Calculated properties

r2SCAN+rVV10 run on OSiMe3- and OH-terminated amorphous SiO2 (2.1 and 2.1 per nm², respectively), Cl atom (bonded to Hf; Cl-Hf 2.40 Å; one of 2 alike) of intact adsorbed HfCl4, adsorbed at a surface density of 0.69 × 10¹⁴ per cm² (remark: one small patch, and a learned potential made the glass; the surface is metastable, as it has a lower form) finished: height above the adsorbate-free surface's top heavy atom = -0.3 Å
ωB97X-D3(BJ) run on gas-phase ligand exchange Ta(N(CH3)2)5 + BH3 → TaH(N(CH3)2)4 + BH2N(CH3)2 finished: transition-state entropy at 298 K and 1 bar (relative to the separated reactants, singlet path, step 2 of 2) = -156.4 J/(mol K), zero-point contribution to the transition-state enthalpy (relative to the separated reactants, singlet path, step 2 of 2) = 15.6 kJ/mol
r2SCAN ΔSCF on r2SCAN+rVV10 geometries run on bare θ-TaN(0001), ending in Ta, surface Ta atom (bonded to 3 N, and to 2 Cl of the adsorbate; level with the adsorbate-free surface's top heavy atom) beside reacted MoO2Cl2 (split into ClMo (on Ta), 2 × O (on Ta) and Cl (on Ta)), coverage 1.12 per nm² (remark: its lab check passed, but had no case like this; the surface is metastable, as it has a lower form; its calibration, in a metal, may not carry over; other products may be lower) finished: core-level Ta 4f7/2 binding energy (from the Fermi level, calibrated to one measured line) = 23.09 eV
TASK on r2SCAN+rVV10 geometries run on Pd(001)/wz-Al0.67Sc0.33N(0001)/Pd(001) heterostructure under short-circuit conditions, single-domain film of 8 cation layers, minority cations ordered in zigzag chains, sharp interfaces, fcc Pd electrodes strained to the film lattice (remark: not checked against measurements; the electrode is strained by up to 6.7%; an electrode reconstructed) finished: out-of-plane electric field in the film (negative if it opposes the polarization) = -3.6 MV/cm
HSE06 on r2SCAN geometries run on amorphous oxide of Ga and Zn in the atomic ratio 1:1, Zn atom (with a share of the trapped electrons; neighbours O at 1.93, 2.08 and 2.11 Å; nearest metal Ga at 2.39 Å; 1.62 Å from the defect) at an O vacancy with one H 2.4 Å away (charge -1; as H on metal; the missing O was bonded to 1 Ga and 2 Zn; the metals nearest to the vacant site are Ga at 1.4 Å, Zn at 1.6 Å, Zn at 1.7 Å, Ga at 3.3 Å and Ga at 3.4 Å) (remark: such values missed their lab check; a learned potential made the glass; metals trap two of the electrons) finished: quadrupole coupling C_Q of ⁶⁷Zn = -29.6 MHz, field-gradient asymmetry η = 0.29
LDA run on wurtzite Zn0.67Mg0.33O with In on 4.17% of the cation sites and compensating vacancies on 2.08% of the cation sites, stress-free, one quasi-random Zn29Mg16In2O48 cell (remark: not checked against measurements) finished: longitudinal sound speed along c at open circuit = 6.42 km/s
r²SCAN run on In2O3 in the amorphous state, O atom (bonded to 3 In; to 4 In without the defect; 2.60 Å from the defect) at two interstitial H from a split H2 (charge 0; as one H on metal and a hydroxyl; the metals nearest to either H are In at 1.7 Å, In at 2.7 Å, In at 2.8 Å, In at 2.9 Å and In at 3.2 Å) (remark: not checked against measurements; a learned potential made the glass; includes a lasting rearrangement of the glass; with the core hole its sign may differ) finished: initial-state O 1s binding-energy shift (relative to its element's mean in the defect-free film) = -0.16 eV, initial-state O 1s binding-energy shift (relative to the same atom without the defect) = -0.21 eV
LAK on r2SCAN geometries run on amorphous Ga-Zn oxide (Ga:Zn = 2:1), Ga atom (bonded to 4 O; 3.21 Å from the defect) at an O vacancy with one H 3.0 Å away (charge -1; as H on metal; the missing O was bonded to 2 Ga and 2 Zn; the metals nearest to the vacant site are Ga at 1.1 Å, Ga at 1.7 Å, Zn at 2.5 Å, Ga at 3.2 Å and Zn at 3.4 Å) (remark: such values missed their lab check; a learned potential made the glass; metals trap two of the electrons; includes a lasting rearrangement of the glass) finished: quadrupole coupling C_Q of ⁷¹Ga = 14.5 MHz
HSE06 on r2SCAN geometries run on monoclinic HfO2(-111), initially bare, with O replaced by S at 3.1 per nm², recoil ejection of S from the surface, outermost S atom with 2 S-Hf bonds to the surface, recoil along the outward surface normal, 1.31 nm² cell, 0 K (remark: not checked against measurements) finished: frozen-atom removal energy (to take neutral S far away with every atom frozen) = 7.01 eV
GGA-PBEsol run on TiO2 (anatase, 12 f.u.) with Ti partially replaced by 2 Mg and 4 Sb, lowest-energy configuration found, relaxed to zero stress, space group P-1, parent anatase axes with a ≤ b, single domain at 0 K and constant strain (remark: the same calculation in r2SCAN+rVV10 missed its lab check) finished: mean static permittivity = 23.7, static permittivity along a = 19.0, static permittivity along b = 35.9, static permittivity along c = 16.3
r2SCAN+rVV10 run on layered hexagonal (held flat) AlN with Be on 4.17% of the cation sites and Zr on 4.17% of the cation sites, stress-free, one quasi-random Al44Be2Zr2N48 cell finished: effective coordination number of N = 4.6, mean bond length of N = 1.946 Å
rev-vdW-DF2 run on reaction CH3C(O)2CHC(O)O* + O* → CH3C(O)2CC(O)O* + OH* on the Rh(100) surface finished: C-H distance in the transition state (breaking bond) = 1.50 Å, H-O distance in the transition state (forming bond) = 1.16 Å, magnitude of the transition state's imaginary frequency (rigid slab) = 1203 cm-1, net Bader charge on the adsorbate in the transition state = -2.12 e, zero-point correction to the forward barrier = -0.16 eV
RPBE run on diffusion of the pair of substitutional S and a vacancy on Si sites in bulk tetragonal WSi2 (remark: the same calculation in r2SCAN missed its lab check) finished: migration barrier = 1.17 eV
HSE run on HfZrO4 (Pc), C on O's site next to interstitial H, on the O site with 1 Hf + 2 Zr neighbours at a mean 2.11 Å, net spin 0 μB at charge +1 and 1 μB at charge 0 (remark: one charge is never the lowest (negative U)) finished: transition level above valence band (+1/0) = 3.30 eV, transition level below conduction band (+1/0) = 2.32 eV
harmonic transition-state theory on RPBE//rev-vdW-DF2 run on reaction Al(iPr-amd)Cl2* → AlCl2* + iPr-amd* on Al/Cu-terminated η2-CuAl(001) (axes b < c < a), iPr-amd: N,N'-diisopropylacetamidinate finished: log10 of the backward rate constant in s⁻¹ (300 °C, per site at unit coverages) = 8.0, log10 of the reaction probability per collision from the gas (300 °C) = -12.5
DD-PBE0 on HSE06 geometries run on rutile TiO2 (P4_2/mnm, No. 136), Co on the Ti site (Co_Ti), charge -2, spin 3/2, about D2h symmetry, nucleus: Co with 6 O at 2.05 to 2.08 Å, part of the defect and with the most spin (remark: transition-metal guests' couplings missed their lab check; the orbital term is left out, and may be large) finished: isotropic ⁵⁹Co hyperfine coupling a = -158 MHz, axial ⁵⁹Co hyperfine coupling b (A∥ = a + 2b) = -24.7 MHz
rev-vdW-DF2 run on the reaction Pt(acac)2(g) + 23 H2O2(g) → Pt(s) + 10 CO2(g) + 30 H2O(g), acac: acetylacetonate (remark: this method missed its lab check, putting depositions too far uphill) finished: electronic reaction energy = -71.55 eV, reaction free energy with each gas at 1 bar (200 °C) = -82.53 eV, reaction free energy with each gas at 1 bar (300 °C) = -84.69 eV, reaction free energy with each gas at 1 bar (400 °C) = -86.79 eV
transition-state theory on RPBE with r2SCAN+rVV10's prefactor run on single Bi atom adsorbed at the B step edge (triangular microfacet) of Zn(0001) (remark: the same calculation in r2SCAN+rVV10 missed its lab check on barriers; the adatom is metastable, as it's lower once it enters or rearranges the surface) finished: rate per path of descending the step by a hop (25 °C) = 420 s⁻¹, rate per path of descending the step by a hop (100 °C) = 36000 s⁻¹, rate per path of descending the step by a hop (250 °C) = 5.8e+06 s⁻¹, rate per path of descending the step by a hop (400 °C) = 9.8e+07 s⁻¹
rev-vdW-DF2 run on reaction CH3CHCH* → CH3CCH* + H* on Al-terminated D023-ZrAl3(110) (remark: not checked against measurements) finished: reaction energy (each species adsorbed separately) = -0.08 eV
GGA-PBEsol run on Cr at the Σ19 (116)[1-10] symmetric tilt grain boundary in bcc Mo, one solute atom per 0.61 nm² (remark: only its sign in r2SCAN was checked against measurements) finished: Rice-Wang change in the work of separation per solute atom (negative if embrittling) (solute at its most stable site on either fracture surface) = 0.77 eV
r2SCAN+rVV10 run on polar orthorhombic (Pca21) Hf0.5Zr0.5O2 with Sc on 3.12% of the cation sites and H on 1.56% of the anion sites, stress-free, one quasi-random Zr16Hf15ScO63H cell, uniform polarization reversal through the tetragonal structure (remark: this method missed its lab check; real films switch at far lower fields) finished: intrinsic coercive field from the path's steepest slope (forward) = 14.1 MV/cm, intrinsic coercive field from the path's steepest slope (backward) = 13.8 MV/cm
HSE06 on r2SCAN geometries run on amorphous 3:2:1 indium-gallium-zinc oxide, O atom (bonded to 1 In, 1 Ga and 2 Zn; to 2 Ga and 1 Zn without the defect; 3.62 Å from the defect) at interstitial H (charge -1; as a hydroxyl; nearest metals Ga at 2.3 Å, In at 2.5 Å, Ga at 2.5 Å, In at 2.6 Å and In at 2.9 Å) (remark: such values missed their lab check; a learned potential made the glass; metals trap two of the electrons, and in HSE06 such forms are almost never as stable as charge +1; includes a lasting rearrangement of the glass) finished: quadrupole coupling C_Q of ¹⁷O = 3.16 MHz
DD-r2SCAN + one-dimensional multiphonon theory with HSE06 coupling run on β-SiC, B on the Si site (B_Si), overall spin moment 1 μB when the defect charge is 0, 0 μB when it is -1 (remark: from an extrapolated curve; near or past the s-wave limit, so it only shows fast capture; such values missed their lab check badly, and real capture can be far faster) finished: direct multiphonon capture cross-section at 300 K (hole capture at charge -1) = 1.3e-12 cm²
r2SCAN on r2SCAN+rVV10 geometries run on a free-standing (-111) film of 6 cation layers cut from monoclinic (P21/c) Hf0.5Zr0.5O2, Hf and Zr in alternate planes, bare, doped with 1 Mg for Hf and 1 O vacancy per 44 Å² cell, dopants in the middle layers (remark: not checked against measurements) finished: solution energy (taking up rock-salt MgO and giving off monoclinic HfO2) = 1.974 eV per Mg, magnitude of the change on doping in the vacuum-level step = 0.16 eV
HSE06 on r2SCAN geometries run on amorphous oxide of In and Ga in the atomic ratio 2:1, O atom (bonded to 2 In and 2 Ga; to 2 In and 1 Ga without the defect; 3.33 Å from the defect) at interstitial H (charge -1; as H on metal; nearest metals In at 1.7 Å, Ga at 2.6 Å, In at 2.8 Å, In at 3.0 Å and In at 3.4 Å) (remark: such values missed their lab check; a learned potential made the glass; usually not the lowest form at this charge; includes a lasting rearrangement of the glass) finished: quadrupole coupling C_Q of ¹⁷O = 2.06 MHz
RPBE on rescaled r2SCAN geometries run on an extra C atom in amorphous Ta50N32O18, in one cell, at the most stable site, with nearby atoms Ta 2.09, Ta 2.10, Ta 2.20, Ta 2.21, Ta 2.22, Ta 2.27 Å away, without zero-point energy (remark: not checked against measurements; a most stable site has a host atom moved to another place, and a lower one may have been missed; a learned potential made the glass) finished: solution energy at the most stable site (per atom, from diamond) = -1.12 eV
PBE0-D3(BJ)/SMD//B3LYP-D4 run on aqueous cleavage of the Si-P bond of SiF3-PH2 (a cluster model of phosphorus-doped silicon) by F⁻, 3 additional explicit H₂O, etchant at 1 mol L⁻¹, associative reaction path (remark: this method missed its lab check; no saddle was found, so a constrained structure stands in for it; in ωB97M-V/SMD it lies below a neighboring minimum, so is no barrier from that side) finished: Gibbs energy of the first transition state relative to the separated reactants (Si-F forms, 25 °C) = 36.4 kJ/mol
r2SCAN+rVV10 run on tetragonal (P42/nmc) ZrO2 with Ba on 6.25% of the cation sites and Nb on 12.5% of the cation sites, stress-free, one quasi-random Zr26Nb4Ba2O64 cell (remark: the tetragonal cell is distorted, and is tetragonal only on average) finished: effective coordination number of O = 2.9, mean bond length of O = 2.113 Å
r2SCAN molecular dynamics run on initially clean Ge(100)-p(2×2) (asymmetric dimers) with 6.3 F/nm² added, recoil ejection of GeF from the surface, GeF with 3 Ge-Ge bonds to the surface given 6.209 eV of translational energy straight out along the normal, its Ge starting 1.64 Å under the highest atom, single run in a 1.28 nm² cell at 0 K finished: greatest force pulling the GeF back = 3.39 eV/Å, rise of the GeF at the greatest force = 0.89 Å, angle of its flight from the normal (as the GeF comes clear) = 19 degrees, kinetic energy of its lateral motion (as the GeF comes clear) = 0.10 eV, kinetic energy of its rotation and vibration (as the GeF comes clear) = 0.12 eV, kinetic energy of the slab (as the GeF comes clear) = 0.62 eV
r²SCAN run on cubic Mo3Al (Pm-3n, No. 223), freestanding [110]-oriented nanowire, 0.64 nm in diameter,, 15 atoms/cell, cell formula Al4Mo11, competing magnetic solution, m_max = 0.05 μ_B, Σm_i = 0.29 μ_B finished: relative energy per 15-atom cell (above its nonmagnetic state) = -0.003 eV
PBEsol on r2SCAN+rVV10 geometries run on a free-standing (001) film of 6 cation layers cut from monoclinic (P21/c) ZrO2, 2×1 cell, bare, doped with 1 Ba for Zr and 1 O vacancy per 54 Å² cell, dopants in the middle layers (remark: not checked against measurements; the doped film is only metastable) finished: solution energy (taking up rock-salt BaO and giving off monoclinic ZrO2) = 1.185 eV per Ba, magnitude of the change on doping in the vacuum-level step = 0.59 eV
r²SCAN run on amorphous oxide of In and Zn in the atomic ratio 2:1, 12 O atoms (those within 4 Å of the defect) at an O vacancy holding one H (charge +1; as H on metal; the missing O was bonded to 3 In; nearest metals In at 2.0 Å, In at 2.3 Å, In at 3.4 Å, In at 3.6 Å and In at 3.8 Å) (remark: not checked against measurements; a learned potential made the glass; without the cell's charged background, about 0.2 eV higher per unit of positive charge) finished: mean initial-state O 1s binding-energy shift (relative to the same atoms without the defect) = -0.01 eV